DFT results

| compound | space group | method | remark | formation energy [eV/atom] | measured |
|---|---|---|---|---|---|
| Br5FrK4 | Immm | PET-MAD-S 1.6+D3(BJ) (machine-learned potential) | - | -2.12 | - |
| AlLiSe2 | I-42d | r²SCAN+D3(BJ)-ATM | - | -1.26 | - |
| C3HfN3Ti5 | P4mm | r2SCAN | - | -1.49 | - |
| SrCaMgPAs | Cmc21 | PET-OMat-S (machine-learned potential) | - | -1.08 | - |
| Sr2CuSi | Amm2 | MACE-MPA-0 (machine-learned potential) | - | -0.27 | - |
| Ag2PbSiS2Se2 | C2 | PET-MAD-S 1.6 (machine-learned potential) | - | -0.49 | - |
| HgKTeTl | F-43m | HSE06 | - | -0.53 | - |
| TiMoGe4 | Cmmm | OFR2 | - | -0.20 | - |
| hexagonal B2Hf | - | LDA | - | -1.10 | formation enthalpy -334.7 kJ/mol (hexagonal, 298 K) |
| Ge3S2Se2Sn3Te2 | Cm | SG4 | - | -0.27 | - |
| CoGaGe | F-43m | PET-OMat-S (machine-learned potential) | - | -0.16 | - |
| CaInZn2 | Fm-3m | PET-OMAD-S (machine-learned potential) | - | -0.26 | - |
| BCo2Ga2La | P4/mmm | PET-OMat-S (machine-learned potential) | - | -0.44 | - |
| NaRhS2 | P-3m1 | PBEsol | - | -0.82 | - |
| OSY | Cmce | LDA | doubtful: it includes the strain energy of another functional's geometry | -2.95 | - |
| CdMgSeTe | R3m | r2SCAN | - | -0.95 | - |
| LaSnY2 | P4mm | PBEsol | - | -0.40 | - |
| MoPt2W | Pmm2 | rSCAN | doubtful: it includes the strain energy of another functional's geometry | -0.28 | - |
| AlGa2Ge3P3S3 | P31m | PET-OMat-S+D3(BJ) (machine-learned potential) | - | -0.40 | - |
| AsBaIn | P3m1 | RPA@r²SCAN | - | -0.82 | - |
| Ge3Mo8Si | P422 | MACE-MPA-0 (machine-learned potential) | - | -0.07 | - |
| InPd2W | P4/mmm | LDA | - | -0.17 | - |
| Ni2P2Ti | I4/mmm | SCAN | doubtful: it includes the strain energy of another functional's geometry | -0.72 | - |
| V2Cu2C | R-3m | optB86b-vdW | - | -0.17 | - |